{"compound": "rhombohedral MgLa2ZrO6", "space_group": "R3", "method": "SevenNet-l3i5 (machine-learned potential)", "V/N [Å³/atom]": 13.7}
{"compound": "Ba2Sc2O5", "space_group": "C2/m", "method": "r2SCAN meta-GGA", "remark": "without LO-TO splitting", "top zone-centre optical mode [cm-1]": 614}